With RPBE, we obtain for PH3 adsorbed on the bare (110) facet of Cu (0.93 intact molecules per nm²) a min. d(P–Cu), adsorbate P to surface Cu of 2.26 Å.